According to DD-PBE0 on r2SCAN geometries, amorphous Na2Si2O5 with one added Cu atom (charge -1, Fermi level at mid-gap, mean over cells' lowest sites) (remark: not checked against measurements; a learned potential made the glass) has a dissolution energy with respect to a free Cu atom of 1.30 eV.
According to PBEsol on r2SCAN geometries, copper replacing tantalum (CuTa) in NTa2 [P-31m, #162] (rich limits set by the pure elements or spontaneous vacancies, ignoring other compounds) (remark: not checked against measurements) has a defect formation energy of dissolved Cu, Ta-rich chemical potentials, bulk Cu reference of 2.59 eV and a defect formation energy of dissolved Cu, N-rich chemical potentials, bulk Cu reference of 1.00 eV.
According to RPBE on r2SCAN geometries, Co on V's site in VN [P-6m2] (rich limits set by the pure elements or spontaneous vacancies, ignoring other compounds) (remark: not checked against measurements) has a defect formation energy of dissolved Co, V-rich chemical potentials, bulk Co reference of 3.30 eV and a defect formation energy of dissolved Co, N-rich chemical potentials, bulk Co reference of 1.36 eV.
According to PBEsol on rescaled r2SCAN geometries, sulfur in an interstitial position (S_i) in Si2Ti [Fddd, #70] (most stable site, S takes a site of Si and pushes that atom out, S next to 5 Ti and 4 Si, host Si displaced off the lattice sites, S taken from H2S with release of H2) (remark: not checked against measurements) has an E_sol (no ZPE) of 2.46 eV and a ZPE-corrected solution energy (ZPE from r2SCAN) of 2.37 eV.
At the r²SCAN level, Zn on Zr's site in ZrN [Fm-3m] (remark: not checked against measurements) shows a heat of solution of zinc (references: bulk Zn and bulk Zr) of 3.70 eV.
At the optB86b-vdW on r2SCAN geometries level, Si on Sc's site in Al3Sc [Pm-3m] (rich limits set by the pure elements or spontaneous vacancies, ignoring other compounds) (remark: not checked against measurements) shows a defect formation energy of dissolved Si, Al-rich chemical potentials, bulk Si reference of 1.37 eV and a defect formation energy of dissolved Si, Sc-rich chemical potentials, bulk Si reference of 3.28 eV.
At the r2SCAN+rVV10 on r2SCAN geometries level, amorphous La2Si2O7 with one added K atom (charge +1, Fermi level at mid-gap, mean over cells' lowest sites) (remark: not checked against measurements; a learned potential made the glass) shows a formation energy in the K-rich limit (bulk K reference) of -1.98 eV and a dissolution energy with respect to a free K atom of -2.90 eV.
According to PBE0-D3(BJ) on r2SCAN+rVV10 geometries, one CO molecule in non-crystalline silicon oxycarbide containing 9 atom % C but no H (simulation cell Si42C10O64) (at one cell's lowest site, centred 3.19 Å from the nearest atom of the undisturbed glass, closest contact C to O 3.03 Å) (remark: not checked against measurements; the glass is a bond-switching model; for the intact gas, which may also react with the glass) has a solution energy E_sol (gas-phase reference, negative = bound) of -0.36 eV.
According to DD-PBE0 on r2SCAN geometries, an additional Bi atom in carbon-doped oxide (SiCOH) with one methyl per Si atom (charge +2, Fermi level at mid-gap, mean over cells' lowest sites) (remark: not checked against measurements; the glass is a bond-switching model) has a dissolution energy with respect to a free Bi atom of 2.85 eV.
At the optB86b-vdW on r2SCAN geometries level, silicon replacing ruthenium (SiRu) in AlRu [Pm-3m, #221] (rich limits set by the pure elements or spontaneous vacancies, ignoring other compounds) (remark: not checked against measurements) shows a defect formation energy of dissolved Si, Ru-rich chemical potentials, bulk Si reference of 0.71 eV and a defect formation energy of dissolved Si, Al-rich chemical potentials, bulk Si reference of -0.54 eV.
At the r²SCAN level, a single extra Cu atom in B- and P-containing silicate glass (BPSG) with 3 B and 2 P per 14 Si (charge +1, Fermi level at mid-gap, mean over cells' lowest sites) (remark: not checked against measurements; the glass is a bond-switching model) shows a formation energy in the Cu-rich limit (bulk Cu reference) of 1.19 eV and a dissolution energy with respect to a free Cu atom of -2.71 eV.
According to r2SCAN on r2SCAN+rVV10 geometries, one N2 molecule in vitreous HfSiO4 (at one cell's lowest site, centred 3.1 Å from the nearest atom of the undisturbed glass, closest contact N to Hf 2.71 Å) (remark: not checked against measurements; a learned potential made the glass; bonds of the glass change) has a solution energy E_sol (gas-phase reference, negative = bound) of -0.19 eV.
According to r2SCAN on r2SCAN+rVV10 geometries, one Ar atom in vitreous HfO2 (at one cell's lowest site, centred 2.48 Å from the nearest atom of the undisturbed glass, closest contact Ar to O 2.66 Å) (remark: not checked against measurements; a learned potential made the glass) has a solution energy E_sol (gas-phase reference, negative = bound) of 1.12 eV.
At the PBE0-D3(BJ) on r2SCAN+rVV10 geometries level, one HCl molecule in Si32P4O74 model of phosphosilicate glass with one phosphorus atom per eight silicon atoms (at one cell's lowest site, centred 3.06 Å from the nearest atom of the undisturbed glass, closest contact H to O 1.86 Å) (remark: not checked against measurements; the glass is a bond-switching model; for the intact gas, which may also react with the glass) shows a solution energy E_sol (gas-phase reference, negative = bound) of -0.41 eV.
At the rev-vdW-DF2 on r2SCAN+rVV10 geometries level, one CO molecule in SiO2 glass with six Si atoms per OH group (represented by Si36O75H6) (at one cell's lowest site, centred 3.06 Å from the nearest atom of the undisturbed glass, closest contact C to H 2.16 Å) (remark: not checked against measurements; the glass is a bond-switching model) shows a solution energy E_sol (gas-phase reference, negative = bound) of -0.26 eV.
At the RPBE on rescaled r2SCAN geometries level, the F–vacancy complex in Ir [Fm-3m, #225] (F next to 9 Ir, including the vacancy's formation, F taken from F2 gas) (remark: not checked against measurements) shows an E_sol (no ZPE) of 2.02 eV and a ZPE-corrected solution energy (ZPE from r2SCAN) of 2.02 eV.
According to r2SCAN+rVV10 on rescaled r2SCAN geometries, Cl trapped at a vacancy in Cu [Fm-3m] (Cl next to 12 Cu, including the vacancy's formation, Cl taken from Cl2 gas) (remark: not checked against measurements) has an E_sol (no ZPE) of 1.58 eV and a ZPE-corrected solution energy (ZPE from r2SCAN) of 1.58 eV.
According to r²SCAN, palladium replacing copper (PdCu) in Al2Cu [I4/mcm, #140] (remark: not checked against measurements) has a heat of solution of palladium (references: bulk Pd and bulk Cu) of -1.08 eV.
At the rev-vdW-DF2 on r2SCAN+rVV10 geometries level, one NH3 molecule in vitreous SiO2 (at one cell's lowest site, centred 2.28 Å from the nearest atom of the undisturbed glass, closest contact N to Si 2.03 Å) (remark: not checked against measurements; a learned potential made the glass) shows a solution energy E_sol (gas-phase reference, negative = bound) of -0.75 eV.
At the r2SCAN on r2SCAN+rVV10 geometries level, one NO molecule in fluorosilicate glass (SiOF) with 7% F (modelled as Si36F8O68) (at one cell's lowest site, centred 2.95 Å from the nearest atom of the undisturbed glass, closest contact N to O 2.88 Å) (remark: not checked against measurements; the glass is a bond-switching model; the search can miss sites where the gas takes an electron or reacts) shows a solution energy E_sol (gas-phase reference, negative = bound) of -0.10 eV.
At the r²SCAN level, Hf on Ru's site in Ru [P63/mmc] (remark: not checked against measurements) shows a Hf defect formation energy (reference: elemental bulk Hf) of -0.70 eV.
According to rev-vdW-DF2 on r2SCAN+rVV10 geometries, one Cl2 molecule in Si40O40N18C10H14 model of amorphous SiOCN with 11 at.% hydrogen (at one cell's lowest site, centred 2.32 Å from the nearest atom of the undisturbed glass, closest contact Cl to H 2.40 Å) (remark: not checked against measurements; the glass is a bond-switching model; for the intact gas, which may also react with the glass) has a solution energy E_sol (gas-phase reference, negative = bound) of -0.40 eV.
According to RPBE on rescaled r2SCAN geometries, chlorine trapped by the cobalt vacancy in AlCo [Pm-3m, #221] (Cl next to 8 Al and 5 Co, including the vacancy's formation, Cl taken from HCl with release of H2, removed Co referred to the pure element) (remark: not checked against measurements; run without spin, though r2SCAN would give the crystal moments) has an E_sol (no ZPE) of 5.38 eV and a ZPE-corrected solution energy (ZPE from r2SCAN) of 5.37 eV.
At the RPBE on rescaled r2SCAN geometries level, carbon in an interstitial position (C_i) in Nb [Im-3m, #229] (most stable site, C next to 6 Nb, C taken from diamond) (remark: the same calculation in r2SCAN missed its lab check on heats of solution) shows an E_sol (no ZPE) of -0.92 eV.
According to r²SCAN, an extra Pb atom in amorphous Al2O3 (charge +2, Fermi level at mid-gap, mean over cells' lowest sites) (remark: not checked against measurements; a learned potential made the glass; the glass settled further in some cells) has a formation energy in the Pb-rich limit (bulk Pb reference) of 1.90 eV and a dissolution energy with respect to a free Pb atom of -0.91 eV.
At the rev-vdW-DF2 on r2SCAN+rVV10 geometries level, one Kr atom in amorphous SiCN:H with a hydrogen content of 39 at.% (simulation cell Si36N22C28H54) (at one cell's lowest site, centred 2.17 Å from the nearest atom of the undisturbed glass, closest contact Kr to H 2.80 Å) (remark: not checked against measurements; the glass is a bond-switching model) shows a solution energy E_sol (gas-phase reference, negative = bound) of -0.11 eV.
At the r2SCAN+rVV10 on rescaled r2SCAN geometries level, H trapped at a vacancy of C in Ta2AlC [P63/mmc] (H next to 6 Ta, including the vacancy's formation, H taken from H2 gas, removed C referred to the pure element) (remark: not checked against measurements) shows an E_sol (no ZPE) of 1.60 eV and a ZPE-corrected solution energy (ZPE from r2SCAN) of 1.60 eV.
According to PBEsol on r2SCAN geometries, copper replacing nitrogen (CuN) in NTi [Fm-3m, #225] (rich limits set by the pure elements or spontaneous vacancies, ignoring other compounds) (remark: not checked against measurements) has a defect formation energy of dissolved Cu, Ti-rich chemical potentials, bulk Cu reference of 3.43 eV and a defect formation energy of dissolved Cu, N-rich chemical potentials, bulk Cu reference of 5.97 eV.
According to PBEsol on rescaled r2SCAN geometries, chlorine trapped by the gold vacancy in Al2Au [Fm-3m, #225] (Cl next to 8 Al, including the vacancy's formation, Cl taken from HCl with release of H2, removed Au referred to the pure element) (remark: not checked against measurements; it has a very soft mode at the vacancy, so its vibrations are rough) has a ZPE-corrected solution energy (ZPE from r2SCAN) of 3.40 eV.
At the PBEsol on r2SCAN geometries level, an extra Sn atom in organosilicate glass (SiCOH) with two methyl groups to three Si (charge +1, Fermi level at mid-gap, mean over cells' lowest sites) (remark: not checked against measurements; the glass is a bond-switching model) shows a formation energy in the Sn-rich limit (bulk Sn reference) of 2.63 eV and a dissolution energy with respect to a free Sn atom of -0.94 eV.
At the DD-PBE0 on r2SCAN geometries level, amorphous TiO2 with one added La atom (charge +3, Fermi level at mid-gap, mean over cells' lowest sites) (remark: not checked against measurements; a learned potential made the glass) shows a dissolution energy with respect to a free La atom of -13.11 eV.
At the DD-PBE0 on r2SCAN geometries level, amorphous SiO2 with one added Ga atom (charge +2, Fermi level at mid-gap, mean over cells' lowest sites) (remark: not checked against measurements; a learned potential made the glass) shows a dissolution energy with respect to a free Ga atom of 0.21 eV.